bare Cu(111) versus methylated amorphous SiO2 (a model of SiOCH), with 2.8 Si-CH3 and 1.4 OH per nm², initial uptake of bis(ethylcyclopentadienyl)ruthenium after the inhibitor acetic acid (100 Pa; a full layer wherever it stays), precursor at 10 Pa | transition-state theory on rev-vdW-DF2//r2SCAN+rVV10 (no better than guessing on published processes) (remark: this method missed its lab check on sticking probabilities; first steps on ideal surfaces, not a film's selectivity; one patch of a glass that a learned potential made; the limits are for a further step that takes 1 s or no time; the slab may have a lower form; this approach missed its lab check on selectivity; uptake on Cu(111) is rough) | lower bound on log10 of the ratio of uptake rates, Cu(111) to SiOCH, at 350 °C 13.6 | upper limit of log10 of the uptake rate on Cu(111) over that on SiOCH at 350 °C 15.1